Task: estimate the r²SCAN result for an In atom (bonded to 6 O; 3.65 Å from the defect) at an O vacancy (charge 0; the missing O was bonded to 2 In and 1 Ga; nearest metals In at 1.7 Å, In at 2.1 Å, Ga at 2.4 Å, Ga at 3.1 Å and Ga at 3.4 Å) in a-InGaZnO4 cooled at a rate of 270 × 10¹² K/s (remark: such values missed their lab check, which had only other elements; a learned potential made the glass; the structure isn't a minimum in HSE06).
Answer: C_Q (e²qQ/h) of ¹¹⁵In -179 MHz and η_Q 0.22

Q: What does r²SCAN give for an In atom (bonded to 5 O at 2.08 to 2.33 Å) in amorphous In-Ga-Zn-O (In:Ga:Zn = 5:1:6) (defect-free, quenched sample 3) (remark: such values missed their lab check, which had only other elements; a learned potential made the glass)?
A: The C_Q (e²qQ/h) of ¹¹⁵In is -211 MHz and the η_Q is 0.11.

Task: estimate the HSE06 on r2SCAN geometries result for an In atom (bonded to 4 O at 2.03 to 2.20 Å) in amorphous In-Ga-Zn oxide (In:Ga:Zn = 2:1:3) (defect-free, quenched sample 2) (remark: such values missed their lab check, which had only other elements; a learned potential made the glass).
Answer: C_Q (e²qQ/h) of ¹¹⁵In 249 MHz

Q: What does LAK on r2SCAN geometries give for an In atom (bonded to 5 O; to 6 O without the defect; 2.47 Å from the defect) at an O vacancy holding one H (charge +1; as H on metal; the missing O was bonded to 2 In, 1 Ga and 1 Zn; nearest metals Ga at 1.9 Å, In at 2.4 Å, In at 2.5 Å, Zn at 2.6 Å and In at 3.4 Å) in amorphous In-Ga-Zn oxide (In:Ga:Zn = 3:1:1) (remark: such values missed their lab check, which had only other elements; a learned potential made the glass)?
A: The C_Q (e²qQ/h) of ¹¹⁵In is 137 MHz.

Q: What does r²SCAN give for an In atom (bonded to 6 O; 3.43 Å from the defect) at interstitial H (charge -1; as H on metal; nearest metals In at 2.0 Å, In at 2.0 Å, In at 2.6 Å, In at 2.8 Å and In at 3.4 Å) in amorphous In2O3 (a-In2O3) (remark: such values missed their lab check, which had only other elements; a learned potential made the glass; usually not the lowest form at this charge)?
A: The C_Q (e²qQ/h) of ¹¹⁵In is -191 MHz and the η_Q is 0.52.

Q: What does LAK on r2SCAN geometries give for an In atom (bonded to 6 O; to 5 O without the defect; 2.64 Å from the defect) at interstitial H (charge -1; as a hydroxyl; nearest metals In at 2.6 Å, Zn at 2.7 Å, In at 2.7 Å, In at 2.7 Å and Zn at 2.8 Å) in amorphous In-Zn mixed oxide with a molar In-to-Zn ratio of 2:1 (remark: such values missed their lab check, which had only other elements; a learned potential made the glass; it may ionize in a larger cell; metals trap two of the electrons, and in HSE06 such forms are almost never as stable as charge +1)?
A: The C_Q (e²qQ/h) of ¹¹⁵In is 206 MHz.

Task: estimate the r²SCAN result for an In atom (bonded to 5 O at 2.05 to 2.20 Å) in amorphous In-Ga oxide (In:Ga = 1:2) (defect-free, quenched sample 2) (remark: such values missed their lab check, which had only other elements; a learned potential made the glass).
Answer: C_Q (e²qQ/h) of ¹¹⁵In -250 MHz and η_Q 0.56

Task: estimate the r²SCAN result for an In atom (bonded to 5 O; to 6 O without the defect; 2.56 Å from the defect) at an O vacancy (charge +2; the missing O was bonded to 2 In and 1 Ga; nearest metals Ga at 2.4 Å, In at 2.6 Å, Ga at 3.2 Å, In at 3.3 Å and Zn at 3.4 Å) in amorphous In-Ga-Zn-O (In:Ga:Zn = 3:1:2) (remark: such values missed their lab check, which had only other elements; a learned potential made the glass; the sign means little, as η is near 1).
Answer: C_Q (e²qQ/h) of ¹¹⁵In 173 MHz and η_Q 0.90

Q: What does LAK on r2SCAN geometries give for an In atom (bonded to 5 O at 2.06 to 2.36 Å) in amorphous In-Ga-Zn-O (In:Ga:Zn = 2:1:1) (defect-free, quenched sample 2) (remark: such values missed their lab check, which had only other elements; a learned potential made the glass)?
A: The C_Q (e²qQ/h) of ¹¹⁵In is 243 MHz.

Task: estimate the LAK on r2SCAN geometries result for an In atom (bonded to 4 O at 2.01 to 2.13 Å) in amorphous In-Zn mixed oxide with a molar In-to-Zn ratio of 5:1 (defect-free, quenched sample 1) (remark: such values missed their lab check, which had only other elements; a learned potential made the glass).
Answer: C_Q (e²qQ/h) of ¹¹⁵In 307 MHz

Q: What does HSE06 on r2SCAN geometries give for an In atom (bonded to 5 O; to 6 O without the defect; 2.66 Å from the defect) at an O vacancy (charge 0; the missing O was bonded to 3 In and 1 Zn; nearest metals In at 1.7 Å, In at 1.8 Å, In at 2.7 Å, Zn at 2.7 Å and In at 3.6 Å) in amorphous In-Ga-Zn oxide (In:Ga:Zn = 5:1:3) (remark: such values missed their lab check, which had only other elements; a learned potential made the glass; the sign means little, as η is near 1)?
A: The C_Q (e²qQ/h) of ¹¹⁵In is -190 MHz.

Q: What does r²SCAN give for an In atom (bonded to 4 O; to 5 O without the defect; 2.55 Å from the defect) at an O vacancy holding two H (charge 0; as two H on metals; the missing O was bonded to 3 In and 1 Ga; nearest metals Ga at 1.9 Å, In at 2.3 Å, In at 2.6 Å, In at 2.6 Å and Ga at 3.3 Å) in amorphous In-Ga-Zn-O (In:Ga:Zn = 2:1:2) (remark: such values missed their lab check, which had only other elements; a learned potential made the glass)?
A: The C_Q (e²qQ/h) of ¹¹⁵In is -270 MHz and the η_Q is 0.63.

Q: What does HSE06 on r2SCAN geometries give for an In atom (bonded to 6 O; 3.24 Å from the defect) at interstitial H (charge -1; as H on metal; nearest metals In at 1.8 Å, In at 2.2 Å, In at 2.5 Å, In at 3.0 Å and In at 3.2 Å) in amorphous In-Ga oxide (In:Ga = 2:1) (remark: such values missed their lab check, which had only other elements; a learned potential made the glass; usually not the lowest form at this charge; includes a lasting rearrangement of the glass; the sign means little, as η is near 1)?
A: The C_Q (e²qQ/h) of ¹¹⁵In is 210 MHz.

Q: What does LAK on r2SCAN geometries give for an In atom (bonded to 5 O at 2.05 to 2.25 Å) in amorphous In-Ga-Zn-O (In:Ga:Zn = 4:2:3) (defect-free, quenched sample 1) (remark: such values missed their lab check, which had only other elements; a learned potential made the glass)?
A: The C_Q (e²qQ/h) of ¹¹⁵In is -216 MHz.

Task: estimate the LAK on r2SCAN geometries result for an In atom (neighbours O at 2.06, 2.12, 2.13, 2.17 and 2.51 Å; nearest metal In at 3.12 Å; 2.24 Å from the defect) at an O vacancy (charge +2; the missing O was bonded to 4 In; nearest metals In at 2.2 Å, In at 2.5 Å, In at 2.6 Å, In at 2.6 Å and In at 3.7 Å) in amorphous In-Ga-Zn-O (In:Ga:Zn = 10:1:1) (remark: such values missed their lab check, which had only other elements; a learned potential made the glass).
Answer: C_Q (e²qQ/h) of ¹¹⁵In 196 MHz and η_Q 0.50

Task: estimate the r²SCAN result for an In atom (bonded to 6 O; 2.89 Å from the defect) at interstitial H (charge -1; as a hydroxyl; nearest metals In at 2.6 Å, In at 2.6 Å, Zn at 2.7 Å, In at 2.7 Å and In at 2.9 Å) in amorphous In-Zn mixed oxide with a molar In-to-Zn ratio of 1:1 (remark: such values missed their lab check, which had only other elements; a learned potential made the glass; it may ionize in a larger cell; metals trap two of the electrons, and in HSE06 such forms are almost never as stable as charge +1; the sign means little, as η is near 1).
Answer: C_Q (e²qQ/h) of ¹¹⁵In 138 MHz and η_Q 0.94

Q: What does r²SCAN give for an In atom (bonded to 5 O; 3.81 Å from the defect) at interstitial H (charge -1; as H on metal; nearest metals Zn at 1.7 Å, In at 2.1 Å, Ga at 2.2 Å, In at 3.2 Å and In at 3.7 Å) in amorphous In-Ga-Zn oxide (In:Ga:Zn = 4:1:1) (remark: such values missed their lab check, which had only other elements; a learned potential made the glass; usually not the lowest form at this charge; includes a lasting rearrangement of the glass)?
A: The C_Q (e²qQ/h) of ¹¹⁵In is -388 MHz and the η_Q is 0.40.